Sc4NbV3Si4 (I-42m) by PBEsol+SOC (remark: doubtful: it includes the strain energy of another functional's geometry) → alloy formation enthalpy from the P4/nmm parent compounds ScNbSi and ScVSi 7.282 meV/atom